Simulation summary

* yttrium silver telluride YAg3Te3 (space group R-3), (10-10) surface plane, terminated by a half layer of YAg3Te3 over YAg3Te3: r2SCAN+rVV10 displacement of surface tellurium atoms away from the middle of the slab 0.09 Å, displacement of surface yttrium atoms away from the middle of the slab -0.72 Å
* BaMgAsF (space group P4/nmm), oxygen-for-fluorine substitution (O_F), Δμ at the growth limit of lowest defect ΔH_f: r2SCAN with HSE06 band edges formation energy with the Fermi level at midgap 1.41 eV
* TiSi2O6 (space group C2/c), nitrogen-for-oxygen substitution (N_O), Wyck. 8f, x/a = 0.12, y/b = 0.07, z/c = 0.63: DFT-HSE06 (remark: further charges may be stable) transition level ε(3+/2+) measured from the VBM 1.43 eV, transition level ε(3+/2+) measured down from the CBM 3.78 eV, transition level ε(2+/0) measured from the VBM 1.66 eV, transition level ε(2+/0) measured down from the CBM 3.55 eV, transition level ε(0/-) measured from the VBM 2.39 eV, transition level ε(0/-) measured down from the CBM 2.82 eV
* barium hexachloroplatinate(IV) (space group C2/c), small electron polaron: r2SCAN+rVV10 energy gain of the trapped state over the delocalized state 0.52 eV, trap level below the conduction band edge 1.39 eV, energy cost of the lattice distortion 0.87 eV